Simulation summary

ordered Zn0.5Hg0.5Te (11-20) surface in R3m, 6.8 Å film / r2SCAN+rVV10 / E_vac − E_VBM 5.36 eV
LaSbTe in P4/nmm / r2SCAN+D3(BJ) (remark: doubtful) / density of states N(E) averaged over approximately E_F ± 0.4 eV 0.174 states/eV per atom